Simulation summary

Formula; Space group; Case; Method; Remark; Result
MoSi3C4; Cm, no. 8; -3% strain applied along the [001] axis; WC; doubtful: the average over energy may be far from the value at the Fermi level itself, and can even change the other way; density of states within about 0.4 eV of the Fermi level 0.234 states/eV per atom
Zn2Ti; P63/mmc, no. 194; in the MgZn2 lattice; GGA-PBEsol; doubtful; density of states within about 0.4 eV of the Fermi level 1.161 states/eV per atom
Hf5ZrN6; P-6m2; -3% biaxial strain in the (0001) plane, other dimensions held; GGA-PBEsol; -; "density of states within about 0.4 eV of the Fermi level 0.259 states/eV per atom; energy relative to the unstrained cell 50.62 meV/atom; mean in-plane stress, positive in tension -24.12 GPa"
Mo3WSeTe7; Pm, no. 6; under biaxial strain of +2.4% in the (001) plane, other dimensions fixed; vdW-DF2; -; density of states within about 0.4 eV of the Fermi level 0.387 states/eV per atom
Al4Ti8CN3; P-3m1, no. 164; under biaxial strain of +2% in the (0001) plane, other dimensions fixed; LAK; -; density of states within about 0.4 eV of the Fermi level 0.429 states/eV per atom
NbTaVC3; Cm, no. 8; -; GGA-PBEsol; -; "density of states within about 0.4 eV of the Fermi level 0.421 states/eV per atom; energy relative to the C2/m order with 67% unlike pairs 0.752 meV/atom"
GaFe3C; Pm-3m, no. 221; AFM, alternating (111) planes; GGA-PBE; doubtful; "density of states within about 0.4 eV of the Fermi level 0.772 states/eV per atom; energy relative to the ferromagnetic start -14.03 meV per Fe atom"
V2Cs4S5; Cm, no. 8; biaxially strained by -2.4% in the (010) plane; GGA-PBE; doubtful; "density of states within about 0.4 eV of the Fermi level 0.343 states/eV per atom; spin polarisation near the Fermi level 96.84 %"
NbTaN2; Imm2, no. 44; -; GGA-PBEsol; -; "density of states within about 0.4 eV of the Fermi level 0.093 states/eV per atom; energy relative to the P-6m2 order with 25% unlike pairs 0.508 meV/atom"
Mo2Sr3O7; I4/mmm, no. 139; in the Sr3V2O7 lattice; revPBE; -; density of states within about 0.4 eV of the Fermi level 0.361 states/eV per atom
Cr3Mo4TiN8; P3m1, no. 156; pressure: 4 GPa; LDA; -; density of states within about 0.4 eV of the Fermi level 0.553 states/eV per atom
MoNb3Se8; Pmm2, no. 25; -; r²SCAN; doubtful: the k-mesh, or the interpolation on it, may be too coarse; density of states within about 0.4 eV of the Fermi level 0.598 states/eV per atom